First-principles data

When Cu on Hf's site in HfO2 (Pca21) is calculated with DFT (r2SCAN) (remark: the spin is unsure), the local magnetic moment on the Cu atom in charge state +4, within its PAW sphere is 0.13 μB, the local magnetic moment on the Cu atom in charge state +1, within its PAW sphere is 0.91 μB, the local magnetic moment on the Cu atom in charge state -1, within its PAW sphere is 0.92 μB and the local magnetic moment on the Cu atom in charge state -2, within its PAW sphere is 0.68 μB.
When substitutional Cu (Cu(C)) in C (Fd-3m) is calculated with DFT (r2SCAN) (remark: the spin is unsure), the local magnetic moment on the Cu atom in charge state -1, within its PAW sphere is 0.63 μB and the local magnetic moment on the Cu atom in charge state -2, within its PAW sphere is 0.36 μB.
We ran DFT (r2SCAN) on the Cu interstitial (Cu(i)) in ZrSiO4 (I41/amd) (remark: the spin is unsure; a lower state may be missing) and found that its local magnetic moment on the Cu atom in charge state +2, within its PAW sphere is 0.61 μB.